Simulation summary

According to DFT-r2SCAN, cleavage through a sheet of Hf on Mo sites in the (100) plane of Mo (Im-3m) (2.52 Hf per nm² or 1 per 4 primitive cells of the plane, neutral cell, cut between atomic planes 1.58 Å apart) (remark: this method missed its lab check; r2SCAN probably overstates the clean faces' magnetism) has a segregation energy per Hf atom from the bulk to the relaxed fracture surface (negative for an embrittler) of -0.63 eV and a relative change in relaxed work of separation with respect to the pure crystal of -3.7 %.